Simulation summary

amorphous InGaZnO4, In atom (neighbours O at 2.08, 2.14, 2.21, 2.26 and 2.28 Å; H at 1.89 Å; nearest metal Zn at 3.02 Å; 1.89 Å from the defect) at an O vacancy holding two H (charge 0; as two H on metals; the missing O was bonded to 3 In and 1 Zn; nearest metals Zn at 1.9 Å, In at 2.2 Å, In at 2.2 Å, In at 2.3 Å and Zn at 3.0 Å)
functional: r²SCAN
remark: not checked against measurements; a learned potential made the glass; with the core hole its sign may differ
In 1s binding energy shift without final-state effects, relative to the In average in the defect-free film: 0.03 eV
defect-induced initial-state shift in the In 1s binding energy of the same atom: 0.07 eV